DFT results

| Compound | Space group | Theory | V/N [Å³ per atom] |
|---|---|---|---|
| NiSn(OH)$_{6}$ | R3, rhombohedral | r2SCAN+U+rVV10 | 8.1 |